Formula	Symmetry	Functional	Remark	Result
KVSe2	P63/mmc	DFT-LDA	-	C13 32.68 GPa; C33 151.7 GPa; C44 44.38 GPa; Poisson's ratio ν_H in the Hill approximation 0.232; polycrystalline P-wave velocity 4.958 km/s; polycrystalline shear wave velocity 2.930 km/s
Cr2Fe2PtNi3	I4mm	r2SCAN meta-GGA	doubtful: it relaxed to a cell whose proportions differ from the given one's by over 8%	C13 154.1 GPa; C33 292.8 GPa; C44 119.5 GPa; maximum spin magnetic moment on a single atom 3.110 μB; Poisson's ratio ν_H in the Hill approximation 0.288; polycrystalline P-wave velocity 5.469 km/s
InGaAl5As7	R3m	DFT (PBEsol)	-	C13 36.42 GPa; C33 135.6 GPa; C44 32.83 GPa; Poisson's ratio ν_H in the Hill approximation 0.270; theoretical Vickers hardness (H_v, empirical model) 5.666 GPa; polycrystalline P-wave velocity 5.289 km/s
CuAl3As2Se2	P-4m2	DFT (PBEsol)	-	C13 57.41 GPa; C33 100.1 GPa; C44 42.88 GPa; Poisson's ratio ν_H in the Hill approximation 0.301; polycrystalline P-wave velocity 5.253 km/s; polycrystalline shear wave velocity 2.801 km/s